DFT results

Lu3NiAl3Ge2 (P-62m) by r²SCAN-L => computed Eg 0.00 eV
PI5 (P4/nmm), at 2 GPa by r²SCAN+D3(BJ) => unit cell dimension a 8.192 angstrom, unit cell dimension c 6.362 angstrom, calculated density 5.176 g/cc, ⟨dNN⟩ 2.570 angstrom, distance from iodine to the closest atom in its first coordination shell 2.422 angstrom, distance from iodine to the furthest atom in its first coordination sphere 2.644 angstrom
Pb4Te2SSe (Cm) by r2SCAN meta-GGA (remark: doubtful: it relaxed to a cell whose proportions differ from the given one's by over 8%) => electron effective mass 0.46 m_0
Sc2SeTe2 (R3m), +1.2% biaxial strain parallel to (0001) by r²SCAN+rVV10 => computed minimum direct band gap 1.366 eV